the Si-N hydrolysis step in acidic wet etching of SiCN (modeled by the Si(NH2)3-N(CH3)SiH3 cluster) with aqueous H3O⁺ (3 extra explicit H2O, [etchant] = 1 M, associative pathway) was studied in ωB97M-V/C-PCM//B3LYP-D4 (remark: this method missed its lab check; in ωB97M-V/SMD it lies below a neighboring minimum, so is no barrier from that side), where its Gibbs energy of the fifth transition state relative to the separated reactants (H transfer, 25 °C) equals -55.8 kJ/mol.